Computed values

We ran HSE06 on r2SCAN geometries on a Zn atom (bonded to 4 O; 3.50 Å from the defect) at interstitial H (charge -1; as a hydroxyl; nearest metals Ga at 2.4 Å, Zn at 2.5 Å, Ga at 2.7 Å, In at 2.9 Å and Zn at 3.0 Å) in low-density a-InGaZnO4 (ρ = 5.53 g/cm³) (remark: such values missed their lab check; a learned potential made the glass; metals trap two of the electrons, and in HSE06 such forms are almost never as stable as charge +1; includes a lasting rearrangement of the glass) and found that its ⁶⁷Zn NMR quadrupolar coupling parameter C_Q is 40.0 MHz.